compound & space group & case & theory & remark & result \\
\hline
NaAuTe & P6$_{3}$/mmc & free holes & r2SCAN with spin–orbit coupling & The undoped crystal's own electrons and holes change the coefficient by 10 μV/K or more up to 10²⁰ per cm³ at 300 K, up to 10²⁰ at 600 K and up to 10²⁰ at 900 K, and the second set's often at heavier doping and lower temperature too. Those values, of which some even have their sign reversed, hang on the overlap, and on giving electrons and holes the same relaxation time. r2SCAN can close a real gap & Seebeck coefficient at room temperature and a carrier concentration of 1e+18 cm⁻³ -15 uV/K; Seebeck coefficient at room temperature and a carrier concentration of 1e+19 cm⁻³ -4 uV/K; Seebeck coefficient at room temperature and a carrier concentration of 1e+20 cm⁻³ 35 uV/K; Seebeck coefficient at room temperature and a carrier concentration of 1e+21 cm⁻³ 30 uV/K \\
MgAl$_{2}$SiN$_{4}$ & I-42m & electron transport & r2SCAN with spin–orbit coupling & - & Seebeck coefficient at room temperature and a carrier concentration of 1e+18 cm⁻³ -376 uV/K; Seebeck coefficient at room temperature and a carrier concentration of 1e+19 cm⁻³ -188 uV/K; Seebeck coefficient at room temperature and a carrier concentration of 1e+20 cm⁻³ -56 uV/K \\
CsAuF$_{6}$ & R-3 & electron transport & HSE06 with spin–orbit coupling & The electrons are so heavy that they may hop rather than move in bands, which the calculation assumes & Seebeck coefficient at room temperature and a carrier concentration of 1e+18 cm⁻³ -802 uV/K; Seebeck coefficient at room temperature and a carrier concentration of 1e+19 cm⁻³ -603 uV/K; Seebeck coefficient at room temperature and a carrier concentration of 1e+20 cm⁻³ -405 uV/K; Seebeck coefficient at room temperature and a carrier concentration of 1e+21 cm⁻³ -209 uV/K \\
PrOI & P4/nmm & electron transport & DFT-HSE06 & - & Seebeck coefficient at room temperature and a carrier concentration of 1e+18 cm⁻³ -680 uV/K; Seebeck coefficient at room temperature and a carrier concentration of 1e+19 cm⁻³ -482 uV/K; Seebeck coefficient at room temperature and a carrier concentration of 1e+20 cm⁻³ -287 uV/K; Seebeck coefficient at room temperature and a carrier concentration of 1e+21 cm⁻³ -105 uV/K \\
CaBi2HfO6 & R3 & holes & HSE06 with spin–orbit coupling & The holes are so heavy that they may hop rather than move in bands, which the calculation assumes & Seebeck coefficient at room temperature and a carrier concentration of 1e+18 cm⁻³ 744 uV/K; Seebeck coefficient at room temperature and a carrier concentration of 1e+19 cm⁻³ 546 uV/K; Seebeck coefficient at room temperature and a carrier concentration of 1e+20 cm⁻³ 348 uV/K; Seebeck coefficient at room temperature and a carrier concentration of 1e+21 cm⁻³ 156 uV/K \\
Cu$_{2}$SiSe$_{3}$ & Cc & free holes & HSE06 with spin–orbit coupling & - & Seebeck coefficient at room temperature and a carrier concentration of 1e+18 cm⁻³ 484 uV/K; Seebeck coefficient at room temperature and a carrier concentration of 1e+19 cm⁻³ 293 uV/K; Seebeck coefficient at room temperature and a carrier concentration of 1e+20 cm⁻³ 142 uV/K; Seebeck coefficient at room temperature and a carrier concentration of 1e+21 cm⁻³ 57 uV/K \\
Zr$_{2}$TiPd$_{4}$As$_{4}$ & Pm & electron transport & HSE06 with spin–orbit coupling & - & Seebeck coefficient at room temperature and a carrier concentration of 1e+18 cm⁻³ -2 uV/K; Seebeck coefficient at room temperature and a carrier concentration of 1e+19 cm⁻³ -2 uV/K; Seebeck coefficient at room temperature and a carrier concentration of 1e+20 cm⁻³ -3 uV/K; Seebeck coefficient at room temperature and a carrier concentration of 1e+21 cm⁻³ -15 uV/K \\
Y$_{2}$P$_{4}$O$_{13}$ & C222$_{1}$ & free holes & HSE06 with spin–orbit coupling & - & Seebeck coefficient at room temperature and a carrier concentration of 1e+18 cm⁻³ 698 uV/K; Seebeck coefficient at room temperature and a carrier concentration of 1e+19 cm⁻³ 500 uV/K; Seebeck coefficient at room temperature and a carrier concentration of 1e+20 cm⁻³ 303 uV/K; Seebeck coefficient at room temperature and a carrier concentration of 1e+21 cm⁻³ 114 uV/K \\
Ca$_{5}$Ta$_{4}$O$_{15}$ & P-3m1 & electron transport & r2SCAN with spin–orbit coupling & - & Seebeck coefficient at room temperature and a carrier concentration of 1e+18 cm⁻³ -521 uV/K; Seebeck coefficient at room temperature and a carrier concentration of 1e+19 cm⁻³ -327 uV/K; Seebeck coefficient at room temperature and a carrier concentration of 1e+20 cm⁻³ -167 uV/K; Seebeck coefficient at room temperature and a carrier concentration of 1e+21 cm⁻³ -69 uV/K \\
Cu$_{2}$Te$_{2}$Se$_{5}$ & C2/m & electron transport & r2SCAN with spin–orbit coupling & The undoped crystal's own electrons and holes change the coefficient by 10 μV/K or more up to 10²⁰ per cm³ at 300 K, up to 10²¹ at 600 K and up to 10²¹ at 900 K, and the second set's often at heavier doping and lower temperature too. Those values, of which some even have their sign reversed, hang on the overlap, and on giving electrons and holes the same relaxation time. r2SCAN can close a real gap & Seebeck coefficient at room temperature and a carrier concentration of 1e+18 cm⁻³ 18 uV/K; Seebeck coefficient at room temperature and a carrier concentration of 1e+19 cm⁻³ 17 uV/K; Seebeck coefficient at room temperature and a carrier concentration of 1e+20 cm⁻³ -1 uV/K; Seebeck coefficient at room temperature and a carrier concentration of 1e+21 cm⁻³ -33 uV/K \\
BiPO$_{4}$ & P2$_{1}$/m & electron transport & r2SCAN with spin–orbit coupling & - & Seebeck coefficient at room temperature and a carrier concentration of 1e+18 cm⁻³ -684 uV/K; Seebeck coefficient at room temperature and a carrier concentration of 1e+19 cm⁻³ -486 uV/K; Seebeck coefficient at room temperature and a carrier concentration of 1e+20 cm⁻³ -294 uV/K; Seebeck coefficient at room temperature and a carrier concentration of 1e+21 cm⁻³ -125 uV/K \\
CsClO3 & R3m & holes & r2SCAN with spin–orbit coupling & - & Seebeck coefficient at room temperature and a carrier concentration of 1e+18 cm⁻³ 674 uV/K; Seebeck coefficient at room temperature and a carrier concentration of 1e+19 cm⁻³ 476 uV/K; Seebeck coefficient at room temperature and a carrier concentration of 1e+20 cm⁻³ 282 uV/K; Seebeck coefficient at room temperature and a carrier concentration of 1e+21 cm⁻³ 113 uV/K \\
BaCdP$_{2}$O$_{7}$ & P-1 & electron transport & r2SCAN with spin–orbit coupling & - & Seebeck coefficient at room temperature and a carrier concentration of 1e+18 cm⁻³ -422 uV/K; Seebeck coefficient at room temperature and a carrier concentration of 1e+19 cm⁻³ -230 uV/K; Seebeck coefficient at room temperature and a carrier concentration of 1e+20 cm⁻³ -79 uV/K \\
ZnC$_{2}$O$_{4}$N$_{4}$H$_{6}$ & Pc & free holes & r2SCAN with spin–orbit coupling & - & Seebeck coefficient at room temperature and a carrier concentration of 1e+18 cm⁻³ 692 uV/K; Seebeck coefficient at room temperature and a carrier concentration of 1e+19 cm⁻³ 495 uV/K; Seebeck coefficient at room temperature and a carrier concentration of 1e+20 cm⁻³ 305 uV/K; Seebeck coefficient at room temperature and a carrier concentration of 1e+21 cm⁻³ 147 uV/K \\
NH$_{4}$Ga(NH$_{3}$)F$_{4}$ & C2/m & electron transport & HSE06 with spin–orbit coupling & - & Seebeck coefficient at room temperature and a carrier concentration of 1e+18 cm⁻³ -407 uV/K; Seebeck coefficient at room temperature and a carrier concentration of 1e+19 cm⁻³ -216 uV/K; Seebeck coefficient at room temperature and a carrier concentration of 1e+20 cm⁻³ -70 uV/K \\
Cd$_{2}$TeS & I-42d & electron transport & HSE06 with spin–orbit coupling & - & Seebeck coefficient at room temperature and a carrier concentration of 1e+18 cm⁻³ -234 uV/K; Seebeck coefficient at room temperature and a carrier concentration of 1e+19 cm⁻³ -82 uV/K; Seebeck coefficient at room temperature and a carrier concentration of 1e+20 cm⁻³ -22 uV/K \\
As$_{2}$P & C2/m & free holes & r2SCAN with spin–orbit coupling & The undoped crystal's own electrons and holes change the coefficient by 10 μV/K or more up to 10¹⁸ per cm³ at 900 K, and the second set's often at heavier doping and lower temperature too. Those values hang on the gap, and on giving electrons and holes the same relaxation time. r2SCAN usually makes a gap too narrow. HSE06 gives these bands a gap of 1.47 eV & Seebeck coefficient at room temperature and a carrier concentration of 1e+18 cm⁻³ 531 uV/K; Seebeck coefficient at room temperature and a carrier concentration of 1e+19 cm⁻³ 335 uV/K; Seebeck coefficient at room temperature and a carrier concentration of 1e+20 cm⁻³ 158 uV/K; Seebeck coefficient at room temperature and a carrier concentration of 1e+21 cm⁻³ 44 uV/K \\
AgTiVO5 & C2/c & holes & HSE06 with spin–orbit coupling & The holes are so heavy that they may hop rather than move in bands, which the calculation assumes & Seebeck coefficient at room temperature and a carrier concentration of 1e+18 cm⁻³ 762 uV/K; Seebeck coefficient at room temperature and a carrier concentration of 1e+19 cm⁻³ 563 uV/K; Seebeck coefficient at room temperature and a carrier concentration of 1e+20 cm⁻³ 365 uV/K; Seebeck coefficient at room temperature and a carrier concentration of 1e+21 cm⁻³ 162 uV/K \\
Y11Nb3O24 & P1 & holes & HSE06 with spin–orbit coupling & The holes are so heavy that they may hop rather than move in bands, which the calculation assumes & Seebeck coefficient at room temperature and a carrier concentration of 1e+18 cm⁻³ 738 uV/K; Seebeck coefficient at room temperature and a carrier concentration of 1e+19 cm⁻³ 540 uV/K; Seebeck coefficient at room temperature and a carrier concentration of 1e+20 cm⁻³ 341 uV/K; Seebeck coefficient at room temperature and a carrier concentration of 1e+21 cm⁻³ 139 uV/K \\
Zn$_{2}$GaPN$_{4}$ & I-4 & electron transport & HSE06 with spin–orbit coupling & - & Seebeck coefficient at room temperature and a carrier concentration of 1e+18 cm⁻³ -345 uV/K; Seebeck coefficient at room temperature and a carrier concentration of 1e+19 cm⁻³ -161 uV/K; Seebeck coefficient at room temperature and a carrier concentration of 1e+20 cm⁻³ -45 uV/K \\
GeIr2Se5 & P2/m & electrons & r2SCAN with spin–orbit coupling & The undoped crystal's own electrons and holes change the coefficient by 10 μV/K or more up to 10¹⁸ per cm³ at 600 K and up to 10¹⁹ at 900 K, and the second set's often at heavier doping and lower temperature too. Those values hang on the gap, and on giving electrons and holes the same relaxation time. r2SCAN usually makes a gap too narrow. HSE06 gives these bands a gap of 1.30 eV & Seebeck coefficient at room temperature and a carrier concentration of 1e+18 cm⁻³ -523 uV/K; Seebeck coefficient at room temperature and a carrier concentration of 1e+19 cm⁻³ -326 uV/K; Seebeck coefficient at room temperature and a carrier concentration of 1e+20 cm⁻³ -138 uV/K; Seebeck coefficient at room temperature and a carrier concentration of 1e+21 cm⁻³ -33 uV/K \\
TiSn$_{3}$O$_{8}$ & Immm & free holes & r2SCAN with spin–orbit coupling & - & Seebeck coefficient at room temperature and a carrier concentration of 1e+18 cm⁻³ 554 uV/K; Seebeck coefficient at room temperature and a carrier concentration of 1e+19 cm⁻³ 358 uV/K; Seebeck coefficient at room temperature and a carrier concentration of 1e+20 cm⁻³ 173 uV/K; Seebeck coefficient at room temperature and a carrier concentration of 1e+21 cm⁻³ 52 uV/K \\
AgI & F-43m & electron transport & r2SCAN with spin–orbit coupling & - & Seebeck coefficient at room temperature and a carrier concentration of 1e+18 cm⁻³ -288 uV/K; Seebeck coefficient at room temperature and a carrier concentration of 1e+19 cm⁻³ -117 uV/K; Seebeck coefficient at room temperature and a carrier concentration of 1e+20 cm⁻³ -32 uV/K \\
D022 NbAl$_{3}$ & I4/mmm & free holes & r2SCAN with spin–orbit coupling & The undoped crystal's own electrons and holes change the coefficient by 10 μV/K or more up to 10²¹ per cm³ at 300 K, up to 10²¹ at 600 K and up to 10²¹ at 900 K, and the second set's often at heavier doping and lower temperature too. Those values hang on the overlap, and on giving electrons and holes the same relaxation time. HSE06 gives these bands no gap & Seebeck coefficient at room temperature and a carrier concentration of 1e+18 cm⁻³ 1 uV/K; Seebeck coefficient at room temperature and a carrier concentration of 1e+19 cm⁻³ 2 uV/K; Seebeck coefficient at room temperature and a carrier concentration of 1e+20 cm⁻³ 5 uV/K; Seebeck coefficient at room temperature and a carrier concentration of 1e+21 cm⁻³ 36 uV/K \\
Al(IO$_{3}$)$_{3}$ & P6$_{3}$ & electron transport & HSE06 with spin–orbit coupling & - & Seebeck coefficient at room temperature and a carrier concentration of 1e+18 cm⁻³ -490 uV/K; Seebeck coefficient at room temperature and a carrier concentration of 1e+19 cm⁻³ -296 uV/K; Seebeck coefficient at room temperature and a carrier concentration of 1e+20 cm⁻³ -134 uV/K; Seebeck coefficient at room temperature and a carrier concentration of 1e+21 cm⁻³ -51 uV/K \\
SbPO$_{4}$ & P2$_{1}$/m & free holes & HSE06 with spin–orbit coupling & - & Seebeck coefficient at room temperature and a carrier concentration of 1e+18 cm⁻³ 559 uV/K; Seebeck coefficient at room temperature and a carrier concentration of 1e+19 cm⁻³ 362 uV/K; Seebeck coefficient at room temperature and a carrier concentration of 1e+20 cm⁻³ 176 uV/K; Seebeck coefficient at room temperature and a carrier concentration of 1e+21 cm⁻³ 58 uV/K \\
LaAuSn & P6$_{3}$mc & electron transport & r2SCAN with spin–orbit coupling & The undoped crystal's own electrons and holes change the coefficient by 10 μV/K or more up to 10²¹ per cm³ at 300 K, up to 10²¹ at 600 K and up to 10²¹ at 900 K, and the second set's often at heavier doping and lower temperature too. Those values, of which some even have their sign reversed, hang on the overlap, and on giving electrons and holes the same relaxation time. r2SCAN can close a real gap & Seebeck coefficient at room temperature and a carrier concentration of 1e+18 cm⁻³ -23 uV/K; Seebeck coefficient at room temperature and a carrier concentration of 1e+19 cm⁻³ -26 uV/K; Seebeck coefficient at room temperature and a carrier concentration of 1e+20 cm⁻³ -49 uV/K; Seebeck coefficient at room temperature and a carrier concentration of 1e+21 cm⁻³ -82 uV/K \\
Ag2ZnGeS4 & Pmn21 & holes & r2SCAN with spin–orbit coupling & The undoped crystal's own electrons and holes change the coefficient by 10 μV/K or more up to 10¹⁸ per cm³ at 900 K, and the second set's often at heavier doping and lower temperature too. Those values hang on the gap, and on giving electrons and holes the same relaxation time. r2SCAN usually makes a gap too narrow. HSE06 gives these bands a gap of 1.89 eV & Seebeck coefficient at room temperature and a carrier concentration of 1e+18 cm⁻³ 537 uV/K; Seebeck coefficient at room temperature and a carrier concentration of 1e+19 cm⁻³ 341 uV/K; Seebeck coefficient at room temperature and a carrier concentration of 1e+20 cm⁻³ 167 uV/K; Seebeck coefficient at room temperature and a carrier concentration of 1e+21 cm⁻³ 64 uV/K \\
AgInGeSe4 & I-4 & electrons & HSE06 with spin–orbit coupling & - & Seebeck coefficient at room temperature and a carrier concentration of 1e+18 cm⁻³ -289 uV/K; Seebeck coefficient at room temperature and a carrier concentration of 1e+19 cm⁻³ -119 uV/K; Seebeck coefficient at room temperature and a carrier concentration of 1e+20 cm⁻³ -32 uV/K \\
chalcopyrite GaAlAs$_{2}$ & I-42d & free holes & r2SCAN with spin–orbit coupling & - & Seebeck coefficient at room temperature and a carrier concentration of 1e+18 cm⁻³ 467 uV/K; Seebeck coefficient at room temperature and a carrier concentration of 1e+19 cm⁻³ 274 uV/K; Seebeck coefficient at room temperature and a carrier concentration of 1e+20 cm⁻³ 116 uV/K; Seebeck coefficient at room temperature and a carrier concentration of 1e+21 cm⁻³ 46 uV/K \\
orthorhombic LiGaS$_{2}$ & - & free holes & r2SCAN with spin–orbit coupling & - & Seebeck coefficient at room temperature and a carrier concentration of 1e+18 cm⁻³ 532 uV/K; Seebeck coefficient at room temperature and a carrier concentration of 1e+19 cm⁻³ 337 uV/K; Seebeck coefficient at room temperature and a carrier concentration of 1e+20 cm⁻³ 170 uV/K; Seebeck coefficient at room temperature and a carrier concentration of 1e+21 cm⁻³ 69 uV/K \\
PbGe$_{4}$O$_{9}$ & C2 & free holes & r2SCAN with spin–orbit coupling & - & Seebeck coefficient at room temperature and a carrier concentration of 1e+18 cm⁻³ 746 uV/K; Seebeck coefficient at room temperature and a carrier concentration of 1e+19 cm⁻³ 548 uV/K; Seebeck coefficient at room temperature and a carrier concentration of 1e+20 cm⁻³ 350 uV/K; Seebeck coefficient at room temperature and a carrier concentration of 1e+21 cm⁻³ 160 uV/K \\